Formula	Space group	System	Method	ΔE vs. the undeformed cell [meV/atom]	Shear stress [GPa]
Sn5Ge4Si	Imm2	+0.75% shear strain between [001] and [100]	PET-MAD-S 1.6 (machine-learned potential)	0.112	0.209